At the WC level, a sheet of Bi2Sb2S3Te3 (remark: doubtful) shows a VBM depth below vacuum of 6.03 eV.
At the r2SCAN+rVV10 level, ordered Ba₀.₅Sr₀.₅Si₂ (space group C222₁) shows a cell volume per atom of 24.2 A^3/atom.
At the PBE level, ordered CdS₀.₅Se₀.₅ (space group R3m) shows a calculated direct band gap of 0.712 eV.
At the LAK level, ordered In₀.₅Al₀.₅N (100) (space group Pna2₁) (film thickness 8.6 Å) shows an electron affinity (EA) of 4.03 eV.
At the LDA level, a 2D slab of ordered WS₀.₅Se₁.₅ (space group C2/m) (2 ML) shows an electron affinity (EA) of 3.84 eV.
At the SCAN level, N₆Nb₅V (space group P6̄) shows a calculated E_gap of 0.00 eV.
At the PBEsol level, rocksalt NTi (001) (space group Fm3̄m) (film thickness 6.4 Å) shows an electron work function of 2.99 eV. In the lab, NTi (Fm-3m) shows a work function of 3.75 eV.
According to r2SCAN, a selenium-on-sulfur substitution (Se_S) (site 2 of 5) in ordered Mg₀.₂Cd₀.₄Zn₀.₄S (space group R3m) (on 1 of 20 sublattice sites) has a length of lattice vector a of 3.984 Å, a lattice parameter c of 49.35 Å, a mean distance between the dopant and its 4 nearest neighbours of 2.495 Å and a volumetric strain based on volume per atom of 0.733 %.